DFT results

α-cristobalite SiO2(101) with a single-silanol density of 4.9 nm⁻², reaction Mg-O-H* + SiCl4 → Mg-O-SiCl3* + HCl (next cycle's ligand exchange; following O-H* + MgCp2 → O-Mg(C5H5)* + CpH and then O-Mg(C5H5)* + H2O → O-Mg(OH)* + CpH; the grafted Mg is bonded to two O and one OH of the surface), 1.63 nm² supercell / r²SCAN+rVV10 (remark: this method missed its lab check on barriers; a higher saddle may lie on the way; the starting surface has a lower form) / activation energy from an intermediate: 0.40 eV / transition-state energy relative to the separated reactants: -1.08 eV / Ea,rev from an intermediate: 0.21 eV / effective activation barrier E_eff (maximum height of any state above any preceding state, desorption included): 0.74 eV
otherwise H-terminated Si(001)-(2×1), reaction GeH3C4H9(g) → GeH2C4H9* + H* (dissociative adsorption) at neighbouring atoms of two dimers in one row (bare Si and bare Si), 2.36 nm² surface cell / rev-vdW-DF2//r²SCAN+rVV10 (remark: r2SCAN+rVV10 missed its lab check on barriers; the saddle may be that of another motion) / activation barrier relative to the adsorbed state: 0.07 eV / transition-state energy relative to the separated reactants: -0.64 eV / reverse barrier: 2.14 eV / energetic span δE, max(Ej − Ei) with state j after state i: 0.07 eV